Calculated properties

According to PBEsol ΔSCF on r2SCAN+rVV10 geometries, a surface Ru atom (bonded to 6 Al and 4 Ru, and to Cl of the adsorbate; 0.2 Å above the adsorbate-free surface's top heavy atom; one of 4 alike) beside intact adsorbed MoCl5 on clean (110)-oriented RuAl surface (coverage 1.00 per nm²) (remark: its lab check passed, but had no case like this; at best metastable, as a reacted form is lower) has a ruthenium 3d5/2 core-electron binding energy shift (ΔCEBE) from the same level in the substrate of 0.31 eV.